Calculated properties

the aqueous cleavage of the Si-O bond of SiF3-OSi(OH)3 (a cluster model of SiO2) by HF2⁻, 6 further explicit waters, etchant at 1 mol/L, associative path by ωB97M-V/C-PCM//B3LYP-D4 (remark: this method missed its lab check; in ωB97M-V/SMD it lies below a neighboring minimum, so is no barrier from that side) => free energy of the H-transfer transition state TS3 relative to the isolated reactants at 25 °C -38.6 kJ mol⁻¹
aqueous-phase Si–Ge bond scission by HF + H3O⁺ in the SiGe model cluster SiH(OH)2-GeH3, 3 further explicit waters, etchant at 1 mol/L, its parts already together, associative path by ωB97M-V/C-PCM//B3LYP-D4 (remark: this method missed its lab check; in ωB97M-V/SMD it lies below a neighboring minimum, so is no barrier from that side) => relative free energy of TS3 (2 H transfers, 25 °C, isolated reactants = 0) 66.7 kJ mol⁻¹
breaking of the Si-N bond of SiF2-NH in the cyclic cluster SiF2NH(SiH2NH) (Si3N4 model) by the F⁻ anion in aqueous medium, 3 further explicit waters, etchant at 1 mol/L, associative path by DLPNO-CCSD(T)/CBS//B3LYP-D4 plus ωB97M-V/SMD solvation (remark: this method missed its lab check; no saddle was found, so a constrained structure stands in for it) => TS3 free energy vs. free reactants (Si-N bond rupture, 25 °C) 3.0 kJ mol⁻¹
aqueous Si-Si cleavage reaction between HF and the Si(SiH3)(OH)2-SiH3 cluster model of silicon, 6 further explicit waters, etchant at 1 mol/L, associative path by ωB97M-V/C-PCM//B3LYP-D4 (remark: this method missed its lab check; in ωB97M-V/SMD it lies below a neighboring minimum, so is no barrier from that side) => free energy of the H-transfer transition state TS3 relative to the isolated reactants at 25 °C 56.8 kJ mol⁻¹
SiF3-NHSiH3 + NH4⁺/HF2⁻ reaction in water (Si–N cleavage, silicon nitride cluster model), 3 further explicit waters, etchant at 1 mol/L, its parts already together, associative path by ωB97M-V/C-PCM//B3LYP-D4 (remark: this method missed its lab check; in ωB97M-V/SMD it lies below a neighboring minimum, so is no barrier from that side) => free-energy change at 25 °C on going from the isolated reactants to the third transition state (formation of the Si-O bond) -0.6 kJ mol⁻¹
SiH(OH)2-SiH3 + HF + H3O⁺ (aqueous Si–Si cleavage, Si cluster model), 3 further explicit waters, etchant at 1 mol/L, its parts already together, associative path by PBE0-D3(BJ)/SMD//B3LYP-D4 (remark: this method missed its lab check; in ωB97M-V/SMD it lies below a neighboring minimum, so is no barrier from that side) => relative free energy of TS3 (3 H transfers, 25 °C, isolated reactants = 0) 68.8 kJ mol⁻¹
the aqueous cleavage of the Si-Si bond of Si(SiH3)F2-SiH3 (a cluster model of silicon) by OH⁻, no further explicit waters, etchant at 1 mol/L, associative path by ωB97M-V/C-PCM//B3LYP-D4 (remark: this method missed its lab check; in ωB97M-V/SMD it lies below a neighboring minimum, so is no barrier from that side; with so few waters the separated reactants lie too high, so the etchant seems too reactive) => free energy of the H-transfer transition state TS3 relative to the isolated reactants at 25 °C -123.8 kJ mol⁻¹
H3PO4-assisted hydrolysis of the Si–O bond in the silicon oxynitride cluster model Si(NH2)(OH)2-OSiH3 in aqueous solution, 3 further explicit waters, etchant at 1 mol/L, associative path by ωB97M-V/SMD//B3LYP-D4 (remark: this method missed its lab check; no saddle was found, so a constrained structure stands in for it) => Gibbs energy ΔG at 25 °C of transition state 3 (silicon–oxygen bond cleavage accompanied by hydrogen transfer) referenced to infinitely separated reactants 32.6 kJ mol⁻¹